Computed values

- monoclinic Hg3Cd2Se2Te3 (space group Cm), neutral point defect V_{Hg} (site 3 of 3), 30-atom cell, from the pure elements: r2SCAN (remark: doubtful: it includes the strain energy of another functional's geometry) defect formation energy 2.2 eV
- (001) cubic LuN surface (space group Fm-3m), 4.7 Å film: HSE06@PBE electron affinity 2.1 eV